Calculated properties

crystal, case, method, remark, result
alpha-Al2O3, "Zr replacing Al next to Zr replacing Al (ZrAl–ZrAl), charge +1, spin 1/2, about D3 symmetry, nucleus: O with 4 Al at 1.81 to 1.98 Å, 4.49 Å from the atom with the most spin, mean of 6 alike", DD-PBE0 on HSE06 geometries, -, ¹⁷O isotropic hyperfine coupling constant -0.84 MHz; electron–nuclear dipolar coupling constant T for ¹⁷O (A∥ = A_iso + 2T) -0.24 MHz; CQ(¹⁷O) 2.57 MHz; spin-up minus spin-down electron count in the atom's Voronoi cell 0.001 electrons
the gas-phase ligand exchange Mo((CH3)3CN)2Cl2 + BH3 → MoH((CH3)3CN)2Cl + BH2Cl, -, r2SCAN-D4//ωB97X-D3(BJ), not checked against measurements, reaction enthalpy ΔHr (298 K) 30.5 kJ/mol